chromium dinitride (CrN₂) (P6₃/mmc) was studied in r2SCANh, where its V/N equals 7.7 Å3/atom.